Computed values

WC predicts that a (11-20) slab of intermetallic NiAgAl2 (R-3m) (thickness t = 4.2 Å) has a surface energy of 1.65 J/m2.

MACE-MPA-0 (machine-learned potential) predicts that a (001) slab of intermetallic InGaBi2 (P-4m2) (thickness t = 4.8 Å) has a surface energy of 0.14 J/m2.

DFT-PBE gives a (010) slab of hafnium zirconium molybdenum carbide (HfZr2MoC4) (Cm) (thickness t = 8.1 Å) a surface energy of 2.82 J/m2.

MACE-MPA-0 (machine-learned potential) gives the (010) surface of Pt3Ge (C2/m) (7.8 Å film) a surface energy of 1.60 J/m2.